compound	case	theory	remark	log10 of the equilibrium fractional coverage by the intact molecule, ignoring reactions (250 °C)
pristine TiN(100)	tricarbonyl(trimethylenemethane)ruthenium adsorbed on a full inhibitor layer of diethyl sulfide (bound by Et2S → C2H5S* + C2H5*; 2.2 per nm²), supercell area 1.78 nm², p_gas = 10 Pa	transition-state theory on rev-vdW-DF2//r²SCAN+rVV10	not checked against measurements; its electronic state is in doubt; with estimated vibrations	-7.5